{"formula": "SiIN(C(CH3)(NCH3))(CH3) adsorbed on Co/Si-terminated CoSi(100)", "xc": "rev-vdW-DF2", "remark": "an adsorbate has partly split; close to its periodic image, so may depend on the cell's size", "minimum adsorbate–surface N–Co distance [angstrom]": 2.02, "minimum adsorbate–surface Si–Co distance [angstrom]": 2.20, "shortest adsorbate-surface Si-Si bond length [angstrom]": 2.49, "minimum adsorbate–surface I–Co distance [angstrom]": 2.64, "minimum adsorbate–surface I–Si distance [angstrom]": 3.03, "longest carbon-nitrogen bond length in the adsorbate [angstrom]": 1.47}
{"formula": "ZrCp(NMe2)3 adsorbed on bare Co(0001)", "case": "molecular adsorption, coverage 0.68 nm⁻²", "xc": "r2SCAN+rVV10", "shortest N-Co bond length between adsorbate and surface [angstrom]": 2.12, "largest-magnitude change in Zr-N bond length on adsorption (signed) [angstrom]": 0.111, "largest-magnitude change in Zr-C bond length on adsorption (signed) [angstrom]": 0.081, "largest-magnitude change in C-N bond length on adsorption (signed) [angstrom]": 0.021}